Calculated properties

[PBEsol on HSE06 geometries] wurtzite GaN (space group P63mc), interstitial N next to interstitial N, charge +1, spin 1/2, about C1 symmetry, nucleus: Ga with 4 N at 1.91 to 1.95 Å, 2.73 Å from the atom with the most spin (remark: the isotropic part lacks core polarization): isotropic ⁶⁹Ga hyperfine coupling a = 103 MHz, axial ⁶⁹Ga hyperfine coupling b (A∥ = a + 2b) = 7.25 MHz